{"formula": "MoMnGaC", "sg": "P-6m2", "xc": "r²SCAN", "interband ε_2 averaged over 800–2500 nm": 39}
{"formula": "La2RhIr", "sg": "Amm2", "xc": "r²SCAN", "interband ε_2 averaged over 800–2500 nm": 40}
{"formula": "ZrIr6Zn5", "sg": "Cmmm", "xc": "r²SCAN", "interband ε_2 averaged over 800–2500 nm": 26}
{"formula": "Cs7Au5H2", "sg": "Immm", "xc": "r²SCAN", "interband ε_2 averaged over 800–2500 nm": 5.8}
{"formula": "ScV6Ge6", "sg": "P6/mmm", "xc": "r²SCAN", "interband ε_2 averaged over 800–2500 nm": 45}
{"formula": "ScRh2Sn2", "sg": "Pmmn", "xc": "r²SCAN", "interband ε_2 averaged over 800–2500 nm": 25}
{"formula": "Ba5In5Si", "sg": "P-6m2", "xc": "r²SCAN", "interband ε_2 averaged over 800–2500 nm": 24}
{"formula": "V3Cr", "sg": "R-3m", "xc": "r²SCAN", "interband ε_2 averaged over 800–2500 nm": 54}
{"formula": "Pd12AgAl3", "sg": "P4/mmm", "xc": "r²SCAN", "interband ε_2 averaged over 800–2500 nm": 51}
{"formula": "Ta3WRu2", "sg": "Imma", "xc": "r²SCAN", "interband ε_2 averaged over 800–2500 nm": 41}
{"formula": "LaRh4Sn6", "sg": "I-42m", "xc": "r²SCAN", "interband ε_2 averaged over 800–2500 nm": 16}
{"formula": "Y2InAs", "sg": "Cmcm", "xc": "r2SCAN+rVV10", "interband ε_2 averaged over 800–2500 nm": 8.9}